Calculated properties

| Compound | Space group | System | Functional | Result |
|---|---|---|---|---|
| tetragonal Hf₂SrBaO₆ | P4/mmm | uniaxial [100] strain of +1.6%, laterally clamped | PBEsol | average nearest-neighbor distance ⟨dNN⟩ 2.233 Å; shortest Ba nearest-neighbour distance 2.940 Å; d_max from Ba to its first coordination shell 2.975 Å |
| BeMg3Hg3S7 | R3m | +1.5% biaxial strain in the (0001) plane, other dimensions held | LDA | average nearest-neighbor distance ⟨dNN⟩ 2.396 Å; shortest S nearest-neighbour distance 2.063 Å; d_max from S to its first coordination shell 2.523 Å |
| orthorhombic AlGaTlP₃ | Imm2 | at the lattice parameters of InGaAlP₃ | PBEsol | average nearest-neighbor distance ⟨dNN⟩ 2.390 Å; mean bond length between the Tl site and its 4 nearest neighbours 2.545 Å |
| trigonal ReW₃S₄Se₄ | P3m1 | (0001) biaxial strain, ε∥ = +2%, ε⊥ = 0 | r2SCAN+D3(BJ) | average nearest-neighbor distance ⟨dNN⟩ 2.454 Å; shortest W nearest-neighbour distance 2.428 Å; d_max from W to its first coordination shell 2.538 Å |
| monoclinic Hg₅SeTe₄ | Cm | (001) biaxial strain, ε∥ = +1%, ε⊥ = 0 | PBEsol | average nearest-neighbor distance ⟨dNN⟩ 2.776 Å; shortest Hg nearest-neighbour distance 2.684 Å; d_max from Hg to its first coordination shell 2.846 Å |
| orthorhombic Ti₂LaNaO₆ | Cmmm | at the lattice parameters of NaLaHf₂O₆ | PBE | average nearest-neighbor distance ⟨dNN⟩ 2.200 Å; mean bond length between the Ti site and its 6 nearest neighbours 2.048 Å |
| hexagonal WSiC₂ | P6₃mc | (0001) biaxial strain, ε∥ = -3%, ε⊥ = 0 | PBE | average nearest-neighbor distance ⟨dNN⟩ 1.900 Å; shortest Si nearest-neighbour distance 1.833 Å; d_max from Si to its first coordination shell 1.922 Å |
| cubic Cd₃Au | Pm3̄m | (001) biaxial strain, ε∥ = +1.6%, ε⊥ = 0 | PBEsol | average nearest-neighbor distance ⟨dNN⟩ 3.029 Å; shortest Cd nearest-neighbour distance 3.029 Å; d_max from Cd to its first coordination shell 3.053 Å |
| TiZrS2Se2 | P-3m1 | on the lattice of HfZrS2Se2 | PBE+D3(BJ) | average nearest-neighbor distance ⟨dNN⟩ 2.581 Å; mean bond length between the Ti site and its 6 nearest neighbours 2.486 Å |
| VTe₂ | - | ultrathin sheet, +3% equibiaxial in-plane strain | PBEsol | average nearest-neighbor distance ⟨dNN⟩ 2.686 Å; geometric thickness (center to center of the outermost atoms) 3.394 Å; shortest Te nearest-neighbour distance 2.686 Å; d_max from Te to its first coordination shell 2.686 Å |
| CdI2-type GeSe₂ | - | at the lattice parameters of SnSe₂ | rev-vdW-DF2 | average nearest-neighbor distance ⟨dNN⟩ 2.675 Å; mean bond length between the Ge site and its 6 nearest neighbours 2.675 Å |
| tetragonal SnHf₂Sr₃O₉ | P4/mmm | shear strain of +3.6% between the [110] and [001] directions | PBE | average nearest-neighbor distance ⟨dNN⟩ 2.222 Å; shortest O nearest-neighbour distance 2.046 Å; d_max from O to its first coordination shell 2.069 Å |
| Ruddlesden–Popper Zr₂Ba₃O₇ | - | shear strain of +4.5% between the [110] and [001] directions | PBEsol | average nearest-neighbor distance ⟨dNN⟩ 2.254 Å; shortest O nearest-neighbour distance 2.086 Å; d_max from O to its first coordination shell 2.120 Å |
| GeBi2SeTe3 | - | sheet | PBE | average nearest-neighbor distance ⟨dNN⟩ 2.987 Å; geometric thickness (center to center of the outermost atoms) 11.21 Å; a-axis length 4.276 Å; mean bond length between the Bi site and its 6 nearest neighbours 3.160 Å |
| orthorhombic TaVO₄ | Cmmm | at the lattice parameters of CrTaO₄ | PBE | average nearest-neighbor distance ⟨dNN⟩ 1.994 Å; mean bond length between the V site and its 6 nearest neighbours 2.008 Å |
| AlB2-type LuB₂ | - | (0001) biaxial strain, ε∥ = -1.5%, ε⊥ = 0 | r2SCAN | average nearest-neighbor distance ⟨dNN⟩ 2.097 Å; shortest B nearest-neighbour distance 1.840 Å; d_max from B to its first coordination shell 1.840 Å |